DFT results

PET-MAD-S 1.6 (machine-learned potential) predicts that the Zn-Pt compound ZnPt5 (space group C2/m) (remark: without LO-TO splitting) has an ω_max(Γ) of 188 cm^-1.

HSE12 gives FeRuRhGe (space group F-43m) an atomic volume of 13.3 Å^3/atom.

PBEsol0 predicts that barium aluminum tantalum oxide (Ba2AlTaO6) (space group Fm-3m) has a computed minimum vertical band gap of 5.820 eV.

r2SCAN gives Al3InS2Se4 (space group P1) an atomic volume of 25.5 Å^3/atom.

rev-vdW-DF2 predicts that Y2RuNiZn (space group Imm2) (+2% biaxial strain in the (001) plane) has a DOS near E_F (about ±0.2 eV) of 0.717 states/eV per atom.

PBEsol+D3(BJ) predicts that Cs3RbTeHI (space group I4mm) has an atomic volume of 40.7 Å^3/atom.

PBEsol gives calcium manganese phosphide (CaMn2P2) (space group P-3m1) a magnetization M of 0.66 Bohr magnetons per atom.

PBEsol on HSE06 bands+SOC predicts that BeTe (space group F-43m) has a directionally averaged electron mobility at room temperature of 377.4 cm²/Vs, an electron mobility μ_e in the loading direction at room temperature of 377.4 cm²/Vs, a μ_n (⊥ stress, avg., 300 K) of 377.4 cm²/Vs, a directionally averaged hole mobility at room temperature of 508.8 cm²/Vs, a 300 K mobility of holes in the loading direction of 508.8 cm²/Vs and a mean hole mobility transverse to the applied stress at room temperature of 508.8 cm²/Vs. Measurements on BeTe (F-43m) find a hole mobility of 20 cm²/(V s) (zincblende, 298 K).

r2SCAN predicts that the Ca-Ag-La compound CaAg2La (space group Immm) has a DOS near E_F (about ±0.4 eV) of 0.700 states/eV per atom and an ω_max(Γ) of the simulation cell of 166.1 cm^-1.

PBEsol predicts that cesium palladium sulfide (Cs2PdS2) (space group Immm) has an E_f of -0.94 eV atom⁻¹.

r²SCAN+SOC predicts that ZnHg7SSe7 (space group P3m1) has an atomic volume of 28.0 Å^3/atom.

PBEsol predicts that Si2CN4 (space group Aea2) has a frequency of the lowest Γ-point optical mode (negative values denote imaginary frequencies) of 94.53 cm^-1, a direction-averaged optical dielectric constant of 3.567 and a n_avg (long-wavelength limit, mean over directions) of 1.889.

PET-OMAD-S (machine-learned potential) gives CsKNaAu3Bi2 (space group R3m) an isotropic shear modulus μ (Hill approximation) of 8.56 GPa, a Hill Young's modulus E_H of 22.27 GPa, an ω_max(Γ) of the simulation cell of 166.9 cm^-1, an enthalpy of mixing ΔH_mix from the R-3m end members CsNa2Au3Bi2 and CsK2Au3Bi2 of 11.09 meV/atom, an isotropic Poisson ratio (VRH) of 0.300 and a longitudinal sound speed in the polycrystalline material of 1.900 km/s.

r2SCAN predicts that the Ca-Y-Ir-Ga compound CaYIr2Ga (space group Imm2) (under +4.5% shear between [001] and [100]) (remark: without LO-TO splitting) has an ω_max(Γ) of 234 cm^-1.

r2SCAN gives sodium lanthanum telluride (NaLaTe2) (space group R-3m) an E_f of -1.67 eV atom⁻¹.

r²SCAN+rVV10 gives lead mercury zinc sulfide (PbHg2ZnS4) (space group R3m) a computed energy gap of 0.79 eV.